Calculated properties

Ti4Pt3Cu (Pmmm, orthorhombic); EAM (force field); shear modulus (Hill average) 40.20 GPa; Young's modulus (Hill average) 110.9 GPa; Poisson's ratio (Hill average) 0.379; longitudinal speed of sound in a polycrystal 4.298 km/s; transverse speed of sound in a polycrystal 1.899 km/s; elastic Debye temperature 255.2 K
KSbTe2 (R-3m); PET-OMat-S (machine-learned potential); shear modulus (Hill average) 14.87 GPa; Young's modulus (Hill average) 37.45 GPa; elastic constant C11 49.20 GPa; elastic constant C12 12.89 GPa; elastic constant C13 17.24 GPa; elastic constant C33 40.29 GPa
K4OBrI (I4mm); DFT (PBEsol); shear modulus (Hill average) 8.04 GPa; Young's modulus (Hill average) 20.62 GPa; elastic constant C11 34.79 GPa; elastic constant C12 5.92 GPa; elastic constant C13 7.40 GPa
Tl2BiAsTe4 (P2/m, monoclinic); DFT-LDA; shear modulus (Hill average) 24.24 GPa; Young's modulus (Hill average) 60.75 GPa; Poisson's ratio (Hill average) 0.253; longitudinal speed of sound in a polycrystal 3.020 km/s; transverse speed of sound in a polycrystal 1.736 km/s; elastic Debye temperature 182.7 K
Cd2Si2AsSb3 (C2, monoclinic); PET-OMat-S (machine-learned potential); shear modulus (Hill average) 23.04 GPa; Young's modulus (Hill average) 59.09 GPa; highest zone-centre vibration of the computed cell 334.3 cm⁻¹; Poisson's ratio (Hill average) 0.282; longitudinal speed of sound in a polycrystal 3.873 km/s; transverse speed of sound in a polycrystal 2.134 km/s
Ta3W2Co (P4/mmm, tetragonal); EAM (force field); shear modulus (Hill average) 82.29 GPa; Young's modulus (Hill average) 216.9 GPa; elastic constant C11 281.2 GPa; elastic constant C12 162.6 GPa; elastic constant C13 158.1 GPa; elastic constant C33 269.0 GPa
ordered Cs0.4Na0.6H (C2/m, monoclinic); DFT (PBEsol); shear modulus (Hill average) 10.02 GPa; Young's modulus (Hill average) 24.84 GPa; Poisson's ratio (Hill average) 0.239; longitudinal speed of sound in a polycrystal 3.211 km/s; transverse speed of sound in a polycrystal 1.879 km/s
Pb4CdTe5 (Immm, orthorhombic); DFT (PBEsol); shear modulus (Hill average) 22.92 GPa; Young's modulus (Hill average) 58.96 GPa; Poisson's ratio (Hill average) 0.286; longitudinal speed of sound in a polycrystal 3.063 km/s; transverse speed of sound in a polycrystal 1.676 km/s; elastic Debye temperature 175.0 K
PbMgSnS3 (P3m1, trigonal); DFT (PBEsol); shear modulus (Hill average) 32.51 GPa; Young's modulus (Hill average) 83.61 GPa; elastic constant C11 100.9 GPa; elastic constant C12 41.11 GPa; elastic constant C13 50.18 GPa; elastic constant C33 102.2 GPa
Al5N2Sb3 (Imm2, orthorhombic); PET-OMat-S (machine-learned potential); shear modulus (Hill average) 26.86 GPa; Young's modulus (Hill average) 71.82 GPa; Poisson's ratio (Hill average) 0.337; longitudinal speed of sound in a polycrystal 4.983 km/s; transverse speed of sound in a polycrystal 2.472 km/s; elastic Debye temperature 304.6 K
Cs2BaZn2Se4 (C2/m, monoclinic); PET-OMAD-S (machine-learned potential); shear modulus (Hill average) 11.56 GPa; Young's modulus (Hill average) 28.29 GPa; Poisson's ratio (Hill average) 0.224; longitudinal speed of sound in a polycrystal 2.594 km/s; transverse speed of sound in a polycrystal 1.547 km/s; elastic Debye temperature 159.8 K
RuPtP (F-43m, cubic); PET-OMAD-S (machine-learned potential); shear modulus (Hill average) 77.23 GPa; Young's modulus (Hill average) 209.7 GPa; elastic constant C11 475.4 GPa; elastic constant C12 129.9 GPa; elastic constant C44 41.96 GPa; Poisson's ratio (Hill average) 0.357
half-Heusler NbIrSn; MACE-MPA-0 (machine-learned potential); shear modulus (Hill average) 60.48 GPa; Young's modulus (Hill average) 161.3 GPa; elastic constant C11 229.6 GPa; elastic constant C12 127.8 GPa; elastic constant C44 67.85 GPa; Poisson's ratio (Hill average) 0.334
CdSn4Se5 (I4/m, tetragonal); SevenNet-l3i5 (machine-learned potential); shear modulus (Hill average) 20.68 GPa; Young's modulus (Hill average) 54.34 GPa; Poisson's ratio (Hill average) 0.314; longitudinal speed of sound in a polycrystal 3.547 km/s; transverse speed of sound in a polycrystal 1.848 km/s; elastic Debye temperature 205.4 K
CdHg3Zn4Te8 (P3m1, trigonal); DFT (PBEsol); shear modulus (Hill average) 17.43 GPa; Young's modulus (Hill average) 46.29 GPa; elastic constant C11 67.84 GPa; elastic constant C12 34.86 GPa; elastic constant C13 29.20 GPa; elastic constant C33 81.54 GPa
RbNaTeBr6 (P312, trigonal); PBEsol+D4; shear modulus (Hill average) 2.87 GPa; Young's modulus (Hill average) 7.89 GPa; elastic constant C11 17.95 GPa; elastic constant C12 12.64 GPa; elastic constant C13 8.11 GPa
chalcopyrite CuAlSe2 (I-42d); PET-OMAD-S (machine-learned potential); shear modulus (Hill average) 26.61 GPa; Young's modulus (Hill average) 70.87 GPa; elastic constant C11 91.69 GPa; elastic constant C12 58.41 GPa; elastic constant C13 60.17 GPa; elastic constant C33 91.29 GPa
BaSrCu4O4 (I-4m2, tetragonal); PET-OMAD-S (machine-learned potential); shear modulus (Hill average) 24.39 GPa; Young's modulus (Hill average) 66.04 GPa; highest zone-centre vibration of the computed cell 595.6 cm⁻¹; energy of mixing from BaCu2O2 and SrCu2O2 in the I41/amd structure 7.522 meV/atom; Poisson's ratio (Hill average) 0.354; longitudinal speed of sound in a polycrystal 4.270 km/s
CsHgBiF6 (P312, trigonal); PET-MAD-S 1.6 (machine-learned potential); shear modulus (Hill average) 4.96 GPa; Young's modulus (Hill average) 13.84 GPa; elastic constant C11 39.85 GPa; elastic constant C12 33.68 GPa; elastic constant C13 15.38 GPa; elastic constant C33 19.35 GPa
PtAl4 (I4/mmm, tetragonal); EAM (force field); shear modulus (Hill average) 39.72 GPa; Young's modulus (Hill average) 105.7 GPa; elastic constant C11 179.4 GPa; elastic constant C12 75.95 GPa; elastic constant C13 80.04 GPa; elastic constant C33 119.6 GPa
CaZrO3 (R-3); rigid-ion Morse (force field); shear modulus (Hill average) 60.95 GPa; Young's modulus (Hill average) 160.0 GPa; elastic constant C11 252.3 GPa; elastic constant C12 126.3 GPa; elastic constant C13 96.38 GPa; elastic constant C33 172.7 GPa [measured: CaZrO3 (Pnma): Young's modulus = 180 GPa (ceramic)]
Sn2GeSiO8 (C2/m, monoclinic); rigid-ion Morse (force field); shear modulus (Hill average) 129.9 GPa; Young's modulus (Hill average) 332.7 GPa; Poisson's ratio (Hill average) 0.281; longitudinal speed of sound in a polycrystal 8.274 km/s; transverse speed of sound in a polycrystal 4.568 km/s; elastic Debye temperature 695.1 K
Ti3Ir2PtAl3 (P-62m, hexagonal); SevenNet-l3i5 (machine-learned potential); shear modulus (Hill average) 43.62 GPa; Young's modulus (Hill average) 120.4 GPa; elastic constant C11 259.3 GPa; elastic constant C12 170.1 GPa; elastic constant C13 131.0 GPa; elastic constant C33 177.1 GPa
InGa2AlSb4 (P-42m, tetragonal); DFT (PBEsol); shear modulus (Hill average) 25.95 GPa; Young's modulus (Hill average) 66.08 GPa; elastic constant C11 72.60 GPa; elastic constant C12 35.98 GPa; elastic constant C13 36.53 GPa; elastic constant C33 74.51 GPa